{"compound": "solid CdI2", "system": "layered structure, space group P-3m1, 1 formula unit per primitive cell", "method": "r²SCAN+rVV10//rev-vdW-DF2", "remark": "the same calculation in rev-vdW-DF2 missed its lab check on differences between like compounds; melting and decomposition are ignored", "log10 of the vapor pressure in Pa (25 °C)": -12.8, "log10 of the vapor pressure in Pa (300 °C)": -0.2, "log10 of the vapor pressure in Pa (350 °C)": 0.9, "log10 of the vapor pressure in Pa (400 °C)": 1.8, "sublimation temperature at a vapor pressure of 1 Torr [K]": 694}
{"compound": "Co on Hf's site in free-standing monolayer 1T-HfS2", "method": "rev-vdW-DF2", "remark": "such values missed their lab check", "transition level above valence band (+2/+1) [eV]": -0.49, "transition level below conduction band (+2/+1) [eV]": 1.71, "transition level relative to the vacuum level (+2/+1) [eV]": -7.01, "transition level above valence band (-1/-2) [eV]": 2.07, "transition level below conduction band (-1/-2) [eV]": -0.85, "transition level relative to the vacuum level (-1/-2) [eV]": -4.45}
{"compound": "aqueous equilibrium [Co(H2O)6]³⁺ + C2H4O7P2⁴⁻ ⇌ [Co(C2H4O7P2)(H2O)3]⁻ + 3 H2O", "system": "ligand, in any protonation state: 1-hydroxyethane-1,1-diphosphonate", "method": "ωB97M-V/C-PCM//B3LYP-D4 with no outer waters", "remark": "the same calculation in ωB97M-V/SMD missed its lab check; a ligand is largely a radical, so the oxidation state is only formal", "log10 of the binding constant at 25 °C": 92.8}
{"compound": "amorphous InGaZnO4", "system": "O atom (bonded to 1 In, 1 Ga and 1 Zn; 3.70 Å from the defect) at interstitial H (charge -1; as a hydroxyl; nearest metals Ga at 2.3 Å, Ga at 2.4 Å, Zn at 2.4 Å, In at 2.6 Å and Zn at 2.7 Å)", "method": "HSE06 on r²SCAN geometries", "remark": "such values missed their lab check; a learned potential made the glass; it may ionize in a larger cell; metals trap two of the electrons, and in HSE06 such forms are almost never as stable as charge +1; includes a lasting rearrangement of the glass", "quadrupole coupling C_Q of ¹⁷O [MHz]": 4.47}
{"compound": "H adlayer on the mixed N/Ti-terminated TiN(100) surface", "system": "surface cell area 1.07 nm²", "method": "optB88-vdW//rev-vdW-DF2", "remark": "not checked against measurements", "mean formation energy per adsorbate (0.9 per nm², against H2(g)) [eV]": 0.19, "mean formation energy per adsorbate (3.7 per nm², against H2(g)) [eV]": 0.32, "mean formation energy per adsorbate (5.6 per nm², against H2(g)) [eV]": 0.34, "mean formation energy per adsorbate (9.3 per nm², against H2(g)) [eV]": 0.36, "mean formation energy per adsorbate (11.2 per nm², against H2(g)) [eV]": 0.40}
{"compound": "InAs (F-43m) with Te on 3.7% of the As sites (6.6×10²⁰ cm⁻³)", "system": "periodic array of neutral dopants, at the undoped r2SCAN+rVV10 lattice, no spin-orbit coupling", "method": "r2SCAN", "remark": "not checked against measurements", "shift of the valence band edge on doping (aligned at the host's cores) [eV]": -0.060, "spectral weight kept by the valence band edge [%]": 99, "share of the valence band edge on Te [%]": 2.7, "shift of the conduction band edge on doping (aligned at the host's cores) [eV]": -0.022, "spectral weight kept by the conduction band edge [%]": 99, "share of the conduction band edge on Te [%]": 1.0}
{"compound": "PtAl", "space_group": "P213", "system": "free-standing 0.59 nm diameter [111] nanowire, 16 atoms per repeat, as Al8Pt8", "method": "PBEsol + non-self-consistent spin-orbit coupling on rescaled r²SCAN geometries", "remark": "partly reconstructed from the ideal cut", "density of states at the Fermi level [states/(eV atom)]": 0.515}
{"compound": "O-O dimer formed by self-trapped holes (peroxide, defect charge +2) in an amorphous oxide with cation ratio In:Ga:Zn = 2:3:1", "system": "on atoms within a few Å of an O site at the top of the valence band, originally bonded to Ga at 1.90 Å, Zn at 1.96 Å, In at 2.09 Å, Fermi level at the conduction band minimum, against the perfect film", "method": "HSE06", "remark": "a learned potential made the glass; not checked against measurements, and a related check on crystals missed; one site in one model", "formation energy (charge +2) [eV]": 3.66}
{"compound": "(101) surface of α-cristobalite SiO2 with a single-silanol density of 4.9 nm⁻²", "system": "N atom (in Cl3H3MoN2; bonded to H, N and Mo) of the adsorbed product of the step O-MoCl4* + N2H4 → O-MoCl3(NHNH2)* + HCl (earlier: MoCl5 binds at O-H and loses Cl as HCl), surface coverage 0.61 nm⁻²", "method": "r²SCAN ΔSCF on r²SCAN+rVV10 geometries", "remark": "not checked against measurements; the product may have lower forms", "core-level N 1s binding-energy shift (relative to N bonded to 2 H and N in gaseous N2H4) [eV]": -0.13, "initial-state part of the N 1s shift (relative to N bonded to 2 H and N in gaseous N2H4) [eV]": 2.63, "final-state (screening) part of the N 1s shift (relative to N bonded to 2 H and N in gaseous N2H4) [eV]": -2.76}
{"compound": "gaseous guan⁺", "system": "singlet, rearranged, cation of: the neutral radical of the N,N'-diisopropyl-2-dimethylamidoguanidinato ligand", "method": "ωB97X-D3(BJ)", "shortest C-H distance [Å]": 1.095, "shortest C-C distance [Å]": 1.479, "shortest C-N distance [Å]": 1.250}
{"compound": "CC(O)CHC(CF2)O(a) → CHC(CF2)O(a) + CCO(a) on the copper (111) surface", "method": "optB88-vdW//rev-vdW-DF2", "remark": "not checked against measurements", "reaction energy (each species adsorbed separately) [eV]": -0.23}
{"compound": "Si-substituted Ge (Fd-3m, dopant site fraction 3.12%, dopant density 1.4×10²¹ cm⁻³)", "system": "neutral dopants in a periodic supercell, undoped r2SCAN lattice parameters, without SOC, CBM taken at L", "method": "LAK on r²SCAN geometries", "remark": "not checked against measurements", "shift of the valence band edge on doping (aligned at the host's cores) [eV]": -0.021, "spectral weight kept by the valence band edge [%]": 100, "share of the valence band edge on Si [%]": 1.9, "shift of the conduction band edge on doping (aligned at the host's cores) [eV]": 0.007, "spectral weight kept by the conduction band edge [%]": 99, "share of the conduction band edge on Si [%]": 2.6}
{"compound": "a-GaZnO (Ga:Zn = 5:1)", "system": "O atom (bonded to 3 Ga at 1.82 to 1.97 Å), defect-free, melt-quenched sample 2", "method": "r2SCAN", "remark": "such values missed their lab check; a learned potential made the glass", "quadrupole coupling C_Q of ¹⁷O [MHz]": 4.88, "field-gradient asymmetry η": 0.22}
{"compound": "layered hexagonal (held flat) Al0.75Sc0.25N with Zn on 8.33% of the cation sites and O on 8.33% of the anion sites", "system": "stress-free, one quasi-random Al32Sc12Zn4N44O4 cell", "method": "r2SCAN", "remark": "not checked against measurements", "energy relative to the wurtzite phase [meV per formula unit]": 142.1}
{"compound": "β-Si3N4(0001) at a coverage of 6.0 F nm⁻² plus 6.0 NH nm⁻²", "system": "ligand transfer F* + SiCl4 → Cl* + SiFCl3, which hands Cl to a top Si atom (originally bonded to 3 N and 1 F), 1.50 nm² surface cell", "method": "transition-state theory on rev-vdW-DF2//r²SCAN+rVV10", "remark": "r2SCAN+rVV10 missed its lab check on barriers", "log10 of the rate of crossing the barrier in s⁻¹ (from the gas at 1 Torr, per free site, 150 °C)": -23.4, "log10 of the rate of crossing the barrier in s⁻¹ (from the gas at 1 Torr, per free site, 250 °C)": -18.7, "log10 of the rate of crossing the barrier in s⁻¹ (from the gas at 1 Torr, per free site, 350 °C)": -15.5, "log10 of the rate constant of crossing the barrier in s⁻¹ (from the adsorbed state, 150 °C)": -15.6, "log10 of the rate constant of crossing the barrier in s⁻¹ (from the adsorbed state, 250 °C)": -10.4, "log10 of the rate constant of crossing the barrier in s⁻¹ (from the adsorbed state, 350 °C)": -6.9}
{"compound": "krypton–iodine neutral-atom pair in isolation", "system": "energetically most favorable electronic state identified", "method": "scalar-relativistic r²SCAN", "energy of the next electron configuration found above the lowest (0.35 Å apart) [eV]": 0.15, "energy of the next electron configuration found above the lowest (0.4 Å apart) [eV]": 0.71, "energy of the next electron configuration found above the lowest (0.5 Å apart) [eV]": 0.16, "energy of the next electron configuration found above the lowest (0.6 Å apart) [eV]": 0.32, "energy of the next electron configuration found above the lowest (0.7 Å apart) [eV]": 0.63, "energy of the next electron configuration found above the lowest (1.1 Å apart) [eV]": 0.60}
{"compound": "phenol adsorbed on bare Si(100), with buckled dimers (p(2×2))", "system": "coverage 0.85 per nm², intact", "method": "r²SCAN+rVV10", "remark": "this method missed its lab check", "adsorption energy (negative if bound) [eV]": -1.67}
{"compound": "amorphous MoO3 slab with a surface OH density of 4.1 per nm², modeling the native oxide on molybdenum", "system": "reaction MoCl5 → MoCl4* + Cl* at a full inhibitor layer of ethanol (bound by EtOH + OH* → C2H5O* + H2O; 3.4 per nm²), less one molecule per cell,, 1.46 nm² supercell", "method": "HSE06-D3(BJ)//r²SCAN+rVV10", "remark": "not checked against measurements; one patch of a glass that a learned potential made", "reaction energy (from the separated reactants to the adsorbed products) [eV]": -1.54}
{"compound": "dissociation of SiBr2Cl2* into SiBrCl2* and Br* on Si-terminated hexagonal MoSi2(10-11)", "method": "RPBE//rev-vdW-DF2", "remark": "the surface itself rearranges", "energy of the transition state relative to the gas-phase reactant [eV]": 1.20}
{"compound": "interstitial H solute at the [1-10] Σ9 (221) symmetric tilt grain boundary in CsCl-type NiAl", "system": "Γ = 1/0.74 atoms/nm²", "method": "r2SCAN", "remark": "not checked against measurements; the cut leaves faces that lie above the crystal's plain ones", "Rice-Wang change in the work of separation per solute atom (negative if embrittling) (solute at its most stable site on either fracture surface) [eV]": -0.93, "change in the work of separation per area (solute at its most stable site on either fracture surface) [J/m²]": -0.20, "free-surface segregation energy from an interstitial site in bulk NiAl (negative if bound) (solute at its most stable site on either fracture surface) [eV]": -1.50}
{"compound": "wurtzite AlN with In on 16.7% of the cation sites", "system": "(0001) film at +2% biaxial strain, one quasi-random Al40In8N48 cell, single domain", "method": "PBEsol", "remark": "not checked against measurements", "elastic constant C11 [GPa]": 310, "elastic constant C12 [GPa]": 105, "elastic constant C13 [GPa]": 100, "elastic constant C33 [GPa]": 288, "elastic constant C44 [GPa]": 101}
{"compound": "the gas-phase reaction Zr(NMe2)3(acac) → Zr(NMe2)2(acac) + NMe2", "system": "acac: acetylacetonato", "method": "PBE0-D3(BJ)", "remark": "not checked against measurements", "bond dissociation enthalpy at 298 K [kJ/mol]": 278.4, "reaction entropy at 298 K and 1 bar [J/(mol K)]": 201}
{"compound": "the gas-phase dissociative ionization e⁻ + P(vinyl)3 → P(vinyl)2⁺ + C2H3 + 2 e⁻", "method": "ωB97M-V//ωB97X-D3(BJ)", "remark": "not checked against measurements", "thermochemical threshold energy at 0 K [eV]": 10.48}
{"compound": "In-Ga-Zn oxide (amorphous, 1:1:4 metal atomic ratio)", "system": "O atom (bonded to 4 Zn; to 3 Zn without the defect; 3.77 Å from the defect) at interstitial H (charge +1; as a hydroxyl; nearest metals Zn at 2.3 Å, Zn at 2.4 Å, Zn at 2.4 Å, Zn at 2.6 Å and Zn at 2.7 Å)", "method": "r2SCAN", "remark": "such values missed their lab check; a learned potential made the glass; includes a lasting rearrangement of the glass", "quadrupole coupling C_Q of ¹⁷O [MHz]": 3.38, "field-gradient asymmetry η": 0.62}